Computed values

Crystal & Space group & Functional & Film's extinction coefficient k at 532 nm & Film's refractive index n at 532 nm \\
\hline
double perovskite Sr$_2$CaMoO$_6$ & - & r²SCAN with the gap of HSE06, with independent particles & 0.00 & 2.21 \\
monoclinic Bi$_7$Ta$_3$O$_{18}$ & C2/m, no. 12 & r²SCAN with the gap of HSE06, with independent particles & 0.00 & 2.43 \\
K3AuGe4 & Pmmn & r²SCAN with the gap of HSE06, with independent particles & 1.38 & 3.29 \\
trigonal YTiSbO$_6$ & P312, no. 149 & r²SCAN with the gap of HSE06, with independent particles & 0.00 & 2.05 \\
spinel germanium(IV) nitride & - & r²SCAN with the gap of HSE06, with independent particles & 0.00 & 2.48 \\
Na2TeO3 & P21/c & r²SCAN with the gap of HSE06, with independent particles & 0.00 & 1.89 \\